Computed values

Antimony substituting for sulfur in PdBaS₂ (No. 63) (1 in 16) was studied in DFT-r2SCAN, where its net μ_spin per cell equals 1 μB and its largest on-site spin moment equals 0.293 μB. Within DFT-HSE06, C substituting for N (site 2 of 4) in HfZr7N8 (P-6m2) (4.17% C) is found to have an electronic density of states near the Fermi level (within about 0.4 eV) of 0.206 states/eV per atom. Silicon substituting for carbon (next to 3 Ti and 3 V) in V₃Ti₅C₂N₂ (No. 8) (1 in 4) was studied in MS-B86bl, where its electronic density of states near the Fermi level (within about 0.4 eV) equals 0.623 states/eV per atom. The (1 0 0) surface plane of Sn₃Sb₂As (No. 139) (8.5 Å film) was studied in DFT-PBEsol, where its computed VBM–CBM gap equals 0.00 eV. Fluorine substituting for oxygen (site 4 of 6) in AgCa₂TeO₆ (No. 1) (1 in 18) was studied in r2SCAN-L, where its electronic density of states near the Fermi level (within about 0.4 eV) equals 0.308 states/eV per atom. Within DFT-HSE06, the (110) surface of ScW (P4/nmm) (9.1 Å film) is found to have a computed VBM–CBM gap of 0.00 eV. A neutral hydrogen interstitial in KCsSiH₆ (No. 216) (72-atom cell) was studied in DFT-HSE06, where its computed widest DOS gap near the Fermi level EF equals 2.300 eV, its computed energy gap between occupied and unoccupied states equals 0.681 eV, its net μ_spin per cell equals 1 μB and its largest on-site spin moment equals 0.096 μB. A neutral silicon vacancy (site 4 of 4) in SnSi₄ (No. 74) (50-atom cell, Si-rich) was studied in DFT-HSE06 (remark: doubtful: it includes the strain energy of another functional's geometry), where its defect formation enthalpy ΔHf equals 2.54 eV. Tungsten substituting for tantalum in SnTa₃ (No. 223) (1 in 24) was studied in PET-OMAD-S (machine-learned potential), where its substitutional energy equals 0.45 eV. Vanadium substituting for aluminum (site 2 of 2) in D022 Al₃Ti (1 in 27) was studied in optPBE-vdW, where its electronic density of states near the Fermi level (within about 0.4 eV) equals 0.527 states/eV per atom. Within DFT-PBEsol, the (0 0 1) surface plane of AgBO₂ (No. 15) (5.7 Å film) is found to have a γ_surf of 0.71 J/m^2. A neutral nitrogen vacancy in NbN (No. 189) (36-atom cell) was studied in DFT (LDA), where its electronic density of states near the Fermi level (within about 0.4 eV) equals 0.255 states/eV per atom. Within DFT-r2SCAN, the (101̄0) surface plane of AlSiO₃ (No. 162) (16.4 Å film) is found to have an E_vac − E_VBM of 6.11 eV. Within DFT-PBEsol, In3GaAl2AsP5 (Cm) is found to have a computed VBM–CBM gap of 1.16 eV. Within DFT-r2SCAN, Pt₆VTi (No. 123) is found to have an a-axis lattice constant of 3.916 Å, a lattice parameter c of 7.830 Å, a density ρ of 17.56 g/cm³, an average nearest-neighbor distance of 2.764 Å and a V–neighbour distance averaged over the 12 closest atoms of 2.772 Å. Within AM05, a neutral P-on-In antisite (site 1 of 3) in In7AlP8 (Fmm2) (32-atom cell) is found to have a computed energy gap between occupied and unoccupied states of 0.000 eV. Within DFT-r2SCAN, a neutral Zr vacancy in Zr2Ir2CoNiAl2 (P-4m2) (32-atom cell, from the pure elements) (remark: doubtful) is found to have a defect formation enthalpy ΔHf of 3.38 eV. The (1 0 0) surface plane of Ag₂MgGeTe₄ (No. 121) (15.8 Å film) was studied in mBEEF, where its EA equals 5.46 eV. Within DFT-r2SCAN, a neutral V-on-Cr antisite in V4Cr2Mn3 (P-3m1) (36-atom cell, from the pure elements) is found to have a defect formation enthalpy ΔHf of -0.31 eV. A neutral tellurium vacancy (site 3 of 7) in Mo₃WSTe₇ (No. 8) (24-atom cell, from the pure elements) was studied in DFT (LDA) (remark: doubtful: it includes the strain energy of another functional's geometry), where its defect formation enthalpy ΔHf equals 3.39 eV. A neutral gold vacancy (site 5 of 5) in Ag₃Au₁₂Pd (No. 123) (32-atom cell) was studied in DFT-r2SCAN, where its electronic density of states near the Fermi level (within about 0.4 eV) equals 0.291 states/eV per atom. Indium substituting for gallium in Sn₂GaAu₂ (No. 36) (1 in 6) was studied in BEEF-vdW, where its electronic density of states near the Fermi level (within about 0.4 eV) equals 0.299 states/eV per atom. Within PET-OMat-S (machine-learned potential), a neutral nitrogen vacancy (site 2 of 4) in AlInN₂ (No. 31) (32-atom cell, from the pure elements) is found to have a defect formation enthalpy ΔHf of 1.58 eV. Within DFT-PBEsol, ZnMnHg₄Mg₂Te₈ (No. 121) is found to have a net magnetic moment μ of 0.31 μ_B/atom. Within DFT-HSE06, magnesium substituting for nickel in Ni₃Si (No. 221) (1 in 24) is found to have an electronic density of states near the Fermi level (within about 0.4 eV) of 0.237 states/eV per atom. Al₄InRh₅ (No. 123) was studied in vdW-DF3-opt2, where its computed VBM–CBM gap equals 0.00 eV. Within AM05+U+SOC, manganese substituting for vanadium in α-V₂O₅ (25% Mn) is found to have a net μ_spin per cell of 2 μB, a largest on-site spin moment of 2.146 μB and a maximum absolute m_orb over all atomic sites of 0.005 μB. Co₂Rh (No. 227) was studied in optPBE-vdW, where its electronic density of states near the Fermi level (within about 0.4 eV) equals 1.221 states/eV per atom, its spin polarisation near the Fermi level equals -64.95 % and its largest on-site spin moment equals 1.819 μB. A neutral indium vacancy (14-fold site) in In₃Pd₄Mg₂ (No. 164) (36-atom cell, from the pure elements) was studied in DFT-HSE06 (remark: doubtful: it includes the strain energy of another functional's geometry), where its defect formation enthalpy ΔHf equals 0.73 eV. The (110) surface of TaNb2Mo3 (Amm2) (7.8 Å film) was studied in HSE12s, where its electronic density of states near the Fermi level (within about 0.2 eV) equals 0.699 states/eV per atom. Within optB88-vdW, the (1 0 0) surface plane of AlInZr₂ (No. 139) (8.6 Å film) (remark: doubtful: it includes the strain energy of another functional's geometry) is found to have a γ_surf of 1.49 J/m^2. Within vdW-DF, the (1 0 0) surface plane of CdCaBaPAs (No. 36) (8.7 Å film) (remark: doubtful: it includes the strain energy of another functional's geometry) is found to have a γ_surf of 0.89 J/m^2.